DFT results

DFT (PBEsol) predicts that a (11-20) slab of AlH6Pr (R-3m, #166) (film thickness 12.6 Å) has a slab thickness between the outermost nuclei of 11.76 angstrom and a separation of the closest pair of atoms of 1.706 angstrom.
PET-OMAD-S (machine-learned potential) gives a (100) slab of CuSn2 (Pnma, #62) (film thickness 10.7 Å) a surface energy per unit area of 0.6 J/m².
r²SCAN+rVV10 gives the point defect As(Se) (next to 3 Zr) in PtSe2Te2Zr (P3m1, #156) (1/8 substitution) (remark: doubtful: it includes the strain energy of another functional's geometry) a substitution energy E_sub of 1.4 eV.
B3LYP predicts that the point defect N(O) (next to 3 Mg and 1 Ti) in inverse spinel magnesium orthotitanate (Imma, #74) (1/16 substitution) (remark: doubtful: the run may have ended in a false, metastable or unconverged electronic or spin state) has a computed widest gap in the density of states around E_F of 1.675 eV and a computed HOMO-LUMO energy gap ΔE_HL of 0.000 eV.